First-principles data

When MnZr₇O₁₆ in P1, triclinic is calculated with r2SCAN meta-GGA, the density is 5.69 g/cm³, the energy above competing phases is 45 meV/atom and the cohesive energy is 7.17 eV/atom.
When HfMn₆Si₆ in P6/mmm, hexagonal is calculated with r2SCAN meta-GGA, the volume is 13 Å³ per atom.
When zinc diazide in P2₁/c, monoclinic is calculated with r²SCAN+rVV10, the density is 2.66 g/cm³, the energy above competing phases is 405 meV/atom and the cohesive energy is 4.00 eV/atom.
When tantalum trisulphide in C2/m, monoclinic is calculated with r²SCAN+D4, the shear modulus is 21 GPa and the Young's modulus is 53 GPa. When TaS3 (orthorhombic, C2221) is measured, the Young's modulus is 350 GPa (298 K, along chain axis, vibrating reed).